According to LDA, wurtzite ZnO with Mg on 33.3% of the cation sites ((0001) film at +3% biaxial strain, one quasi-random Zn32Mg16O48 cell) (remark: the same calculation in HSE06 missed its lab check) has a theoretical band gap (counting any defect levels) of 1.61 eV.
At the HSE06 level, Be-Ge co-doped wurtzite AlN with 4.17% Be and 4.17% Ge on the cation sites (stress-free, one quasi-random Al44Be2Ge2N48 cell) (remark: this method missed its lab check) shows a theoretical band gap (counting any defect levels) of 5.28 eV.
According to HSE06 on r2SCAN+rVV10 geometries, the P21/c monoclinic phase of Hf0.5Zr0.5O2 with Sn dopants occupying 18.8% of cation sites (stress-free, one quasi-random Hf13Zr13Sn6O64 cell) (remark: not checked against measurements) has a theoretical band gap (counting any defect levels) of 4.97 eV.
At the r2SCAN+rVV10 level, rutile TiO2 with 1 Ti replaced by Al and 1 O by F in a supercell of 8 formula units (lowest arrangement found, (001) film at -2% biaxial strain, space group Cm) (remark: not checked against measurements) shows a theoretical band gap of 2.46 eV.
According to HSE06 on r2SCAN+rVV10 geometries, polar orthorhombic (Pca21) ZrO2 with uncompensated vacancies on 4.69% of the O sites (stress-free, Zr32O61 cell) (remark: not checked against measurements) has a theoretical band gap (counting any defect levels) of 2.18 eV.
According to r2SCAN+rVV10, Ruddlesden-Popper Sr2ZrO4 ((001) film at +2% biaxial strain, space group P42/ncm) (remark: not checked against measurements) has a theoretical band gap of 3.72 eV.
At the r²SCAN level, wurtzite AlN alloyed with B at 8.33% of the cation sites (stress-free, one quasi-random Al44B4N48 cell) (remark: the same calculation in HSE06 missed its lab check) shows a theoretical band gap (counting any defect levels) of 4.95 eV.
At the HSE06 on r2SCAN+rVV10 geometries level, monoclinic Hf0.5Zr0.5O2 (P21/c) alloyed with Al and Ta at 6.25% and 6.25% of the metal sites, respectively (stress-free, one quasi-random Hf14Zr14Al2Ta2O64 cell) (remark: not checked against measurements) shows a theoretical band gap (counting any defect levels) of 5.14 eV.
According to HSE06 on r2SCAN+rVV10 geometries, polar orthorhombic (Pca21) ZrO2 (clamped to the polar phase's (001) plane at +1% biaxial strain, in its own lowest orientation) (remark: not checked against measurements) has a theoretical band gap of 5.47 eV.
According to DD-PBE0 on r2SCAN+rVV10 geometries, the anatase polymorph of TiO2 ((100) film at 0% biaxial strain, space group I41/amd) (remark: not checked against measurements) has a theoretical band gap of 3.50 eV.
According to HSE06 on r2SCAN+rVV10 geometries, Zr-substituted perovskite SrTiO3 (1 Zr on Ti sites per 4 formula units) ((001) film at 0% biaxial strain, space group P1) (remark: not checked against measurements; for one orientation of the dopants) has a theoretical band gap of 3.84 eV.
According to r²SCAN, Hf0.5Zr0.5O2 in the tetragonal P42/nmc structure with Mg replacing 3.12% of the cations, charge-balanced by vacancies on 1.56% of the O sites (clamped to the polar phase's (111) plane at -2% biaxial strain, in its own lowest orientation, one quasi-random Zr16Hf15MgO63 cell) (remark: not checked against measurements; the tetragonal cell is distorted, and is tetragonal only on average) has a theoretical band gap (counting any defect levels) of 4.54 eV.
At the r²SCAN level, ZrO2 in the tetragonal P42/nmc phase with 6.25% scandium and 3.12% molybdenum substitution on the cation sublattice (stress-free, one quasi-random Zr29Sc2MoO64 cell) (remark: not checked against measurements) shows a theoretical band gap (counting any defect levels) of 2.71 eV.
At the HSE06 on r2SCAN+rVV10 geometries level, Ca-Zr co-doped wurtzite Al0.75Sc0.25N with 4.17% Ca and 4.17% Zr on the cation sites (stress-free, one quasi-random Al32Sc12Zr2Ca2N48 cell) (remark: this method missed its lab check) shows a theoretical band gap (counting any defect levels) of 4.11 eV.
At the PBEsol level, GaN in the zinc blende structure with zinc occupying 2.08% of the cation sites and oxygen 2.08% of the anion sites (stress-free, one quasi-random Ga47ZnN47O cell) (remark: the same calculation in HSE06 missed its lab check) shows a theoretical band gap (counting any defect levels) of 1.60 eV.
According to HSE06 on r2SCAN+rVV10 geometries, Ca-substituted perovskite SrZrO3 (6 Ca on Sr sites per 8 formula units) (one quasi-random cell, stress-free, space group P21/m) (remark: not checked against measurements) has a theoretical band gap of 5.62 eV.